We ran transition-state theory on r2SCAN+rVV10 on octylphosphonic acid adsorbed on NH₂/NH-terminated amorphous Si₃N₄ (4.3 NH₂/nm², 4.3 NH/nm²) (2.33 nm² cell, gas at 10 Pa) (remark: not checked against measurements; one patch of a glass that a learned potential made; the slab has a lower form) and found that its log10 θeq of the intact molecule at 250 °C, neglecting reactions is -0.2.